calcite-type FeBO₃ in R3̄c, no. 167
functional: r2SCAN
binding energy per atom relative to free atoms: 5.99 eV per atom

monoclinic KClO₃
functional: r2SCAN
binding energy per atom relative to free atoms: 2.91 eV per atom

FeGe(OH)₆ in P1, no. 1
functional: r2SCAN
binding energy per atom relative to free atoms: 4.09 eV per atom

H₃PO₄ in P2₁/c, no. 14
functional: r2SCAN+rVV10
binding energy per atom relative to free atoms: 4.38 eV per atom
measured: cohesive energy 3243.3 kJ/mol (298 K)

olivine-type BeAl₂O₄
functional: r2SCAN
binding energy per atom relative to free atoms: 6.42 eV per atom

zinc-blende ZnS in F-43m
functional: r2SCAN+rVV10
binding energy per atom relative to free atoms: 3.35 eV per atom
measured: cohesive energy 3.17 eV per atom (β, 298 K)

MnPS₃ in C2/m, no. 12
functional: r2SCAN
binding energy per atom relative to free atoms: 3.76 eV per atom

cubic Laves phase ScCo₂, r2SCAN-optimized structure
functional: RPA
binding energy per atom relative to free atoms: 4.42 eV per atom

rhombohedral Sb in R-3m
functional: r2SCAN+rVV10
binding energy per atom relative to free atoms: 2.80 eV per atom
measured: cohesive energy 2.7 eV per atom

antigorite (Mg₄₈Si₃₄O₈₅(OH)₆₂)
functional: r2SCAN+rVV10
binding energy per atom relative to free atoms: 5.29 eV per atom

ilmenite FeTiO₃ in R3̄, no. 148
functional: r2SCAN
binding energy per atom relative to free atoms: 6.11 eV per atom

YAlO₃ in Pnma, no. 62
functional: r2SCAN
binding energy per atom relative to free atoms: 6.88 eV per atom

Zn₂PN₃ in Cmc2₁, no. 36
functional: r2SCAN+rVV10
binding energy per atom relative to free atoms: 4.15 eV per atom

VCo₃ in P6₃/mmc, no. 194
functional: r2SCAN
binding energy per atom relative to free atoms: 4.73 eV per atom

Ti₂SnC MAX phase in P6₃/mmc, no. 194
functional: r2SCAN
binding energy per atom relative to free atoms: 5.84 eV per atom

half-Heusler MnIrSn
functional: r2SCAN
binding energy per atom relative to free atoms: 4.84 eV per atom